Formula  System  Theory  Remark  Activation energy from an intermediate [eV]  Reverse activation energy [eV]
clean Si(001)-(2×1) under +3.0% biaxial strain  reaction Al (second layer) + Si (top layer) → Al (top layer) + Si (second layer) (direct exchange between the top two layers; the two bonded atoms swap places directly, with no adatom or vacancy to help), periodic surface cell, 2.51 nm²  r2SCAN+rVV10  not checked against measurements; a bare dimer is flat rather than buckled in some state; its electronic state is in doubt; on this stretched face a flat dimer may be lower  1.86  2.35